According to r2SCAN, Ni$_{3}$FeSe$_{4}$ (nickel iron selenide) (space group No. 215) has an interband ε2 (3 eV) of 5.4 and an interband ε2 (5 eV) of 4.9.

According to r2SCAN, Sc4Mg3In (space group I4/mmm) has an interband ε2 (0.5 eV) of 45, an interband ε2 (0.75 eV) of 25, an interband ε2 (1 eV) of 23, an interband ε2 (1.25 eV) of 25, an interband ε2 (1.5 eV) of 24 and an interband ε2 (2 eV) of 18.

According to r²SCAN+rVV10, Ba$_{4}$GaSb$_{4}$ (barium gallium antimonide) (space group No. 137) has an interband ε2 (3 eV) of 6.9 and an interband ε2 (5 eV) of 8.8.

At the r2SCAN level, intermetallic MoRh$_{4}$Ir (space group No. 65) shows an interband ε2 (0.5 eV) of 154, an interband ε2 (0.75 eV) of 121, an interband ε2 (1 eV) of 101, an interband ε2 (1.25 eV) of 86, an interband ε2 (1.5 eV) of 70 and an interband ε2 (2 eV) of 47.

According to r2SCAN, MgAu$_{6}$Sb (magnesium gold antimonide) (space group No. 123) has an interband ε2 (0.5 eV) of 72, an interband ε2 (0.75 eV) of 54, an interband ε2 (1 eV) of 51, an interband ε2 (1.25 eV) of 44, an interband ε2 (1.5 eV) of 31 and an interband ε2 (2 eV) of 15.

According to r2SCAN, ZrPt9Sn2 (space group P4/mmm) has an interband ε2 (0.5 eV) of 18, an interband ε2 (0.75 eV) of 20, an interband ε2 (1 eV) of 28, an interband ε2 (1.25 eV) of 37, an interband ε2 (1.5 eV) of 34 and an interband ε2 (2 eV) of 40.

According to r2SCAN, intermetallic CrBe$_{12}$ (space group No. 139) has an interband ε2 (3 eV) of 17 and an interband ε2 (5 eV) of 12.

According to r2SCAN, ω-RhCu$_{2}$Al$_{7}$ has an interband ε2 (3 eV) of 21 and an interband ε2 (5 eV) of 6.5.

At the r2SCAN level, intermetallic Ca$_{12}$Cu$_{6}$In (space group No. 204) shows an interband ε2 (3 eV) of 5.2 and an interband ε2 (5 eV) of 2.8.

At the r2SCAN level, intermetallic NbWMo$_{2}$ (space group No. 123) shows an interband ε2 (3 eV) of 22 and an interband ε2 (5 eV) of 21.

At the r2SCAN level, La3Au9Ga2 (space group Immm) shows an interband ε2 (3 eV) of 8.7 and an interband ε2 (5 eV) of 7.1.

At the r2SCAN level, intermetallic Sc$_{6}$Ru$_{5}$Pd (space group No. 71) shows an interband ε2 (3 eV) of 13 and an interband ε2 (5 eV) of 13.

At the r2SCAN level, La₄AgSiN (space group Cmcm) shows an interband ε2 (0.5 eV) of 49, an interband ε2 (0.75 eV) of 33, an interband ε2 (1 eV) of 26, an interband ε2 (1.25 eV) of 24, an interband ε2 (1.5 eV) of 22 and an interband ε2 (2 eV) of 14.

According to r²SCAN+rVV10, La$_{2}$GeAs (space group No. 63) has an interband ε2 (3 eV) of 12 and an interband ε2 (5 eV) of 7.0.

According to r2SCAN, intermetallic HfTcRhSn (space group No. 216) has an interband ε2 (3 eV) of 16 and an interband ε2 (5 eV) of 15.

At the r2SCAN level, half-Heusler MgAuSn (space group No. 216) shows an interband ε2 (3 eV) of 22 and an interband ε2 (5 eV) of 5.2.

At the r2SCAN level, intermetallic SrAu$_{2}$In$_{5}$ (space group No. 71) shows an interband ε2 (3 eV) of 12 and an interband ε2 (5 eV) of 2.7.

At the r2SCAN level, intermetallic YScRuPd (space group No. 216) shows an interband ε2 (3 eV) of 9.4 and an interband ε2 (5 eV) of 8.2.

According to r2SCAN, intermetallic LaRhPdAl$_{2}$ (space group No. 129) has an interband ε2 (0.5 eV) of 77, an interband ε2 (0.75 eV) of 54, an interband ε2 (1 eV) of 45, an interband ε2 (1.25 eV) of 31, an interband ε2 (1.5 eV) of 20 and an interband ε2 (2 eV) of 17.

According to r²SCAN+rVV10, ordered HgSe$_{0.5}$S$_{0.5}$ (space group No. 156) has an interband ε2 (0.5 eV) of 4.0, an interband ε2 (0.75 eV) of 3.6, an interband ε2 (1 eV) of 3.2, an interband ε2 (1.25 eV) of 3.0, an interband ε2 (1.5 eV) of 3.0 and an interband ε2 (2 eV) of 3.8.

At the r2SCAN level, intermetallic CaPdGa$_{2}$Al (space group No. 44) shows an interband ε2 (0.5 eV) of 30, an interband ε2 (0.75 eV) of 29, an interband ε2 (1 eV) of 23, an interband ε2 (1.25 eV) of 26, an interband ε2 (1.5 eV) of 23 and an interband ε2 (2 eV) of 20.

According to r2SCAN, Ba2Zn3Ge (space group Fmmm) has an interband ε2 (0.5 eV) of 52, an interband ε2 (0.75 eV) of 52, an interband ε2 (1 eV) of 29, an interband ε2 (1.25 eV) of 25, an interband ε2 (1.5 eV) of 18 and an interband ε2 (2 eV) of 11.

At the r²SCAN+rVV10 level, intermetallic MgIn$_{4}$Bi$_{2}$ (space group No. 65) shows an interband ε2 (0.5 eV) of 95, an interband ε2 (0.75 eV) of 52, an interband ε2 (1 eV) of 42, an interband ε2 (1.25 eV) of 29, an interband ε2 (1.5 eV) of 22 and an interband ε2 (2 eV) of 18.

At the r2SCAN level, Y4SiS3 (space group I4/mmm) shows an interband ε2 (0.5 eV) of 18, an interband ε2 (0.75 eV) of 9.3, an interband ε2 (1 eV) of 4.9, an interband ε2 (1.25 eV) of 2.8, an interband ε2 (1.5 eV) of 3.6 and an interband ε2 (2 eV) of 5.7.